With r2SCAN, we obtain for cubic diamond (C) ([110] axis strained by -1.5%, remaining dimensions unchanged) a calculated minimum direct energy gap of 5.564 eV. When unstrained C (diamond, Fd-3m) is measured, the smallest direct gap is 7.12 eV (single crystal, 133 K, reflectance).